Calculated properties

Task: estimate the SevenNet-l3i5 (machine-learned potential) result for Cd₂HgZnS₄ in P3m1 (-3% [112̄0] uniaxial strain).
Answer: strain energy Es 3.112 meV per atom and uniaxial stress (+ tensile, − compressive) -1.345 GPa

Q: What does SevenNet-l3i5 (machine-learned potential) give for delta-WN in P6̄m2 (under biaxial strain of -0.8% in the (0001) plane)?
A: The strain energy Es is 2.610 meV per atom and the mean in-plane stress σ∥ (positive = tensile) is -5.085 GPa.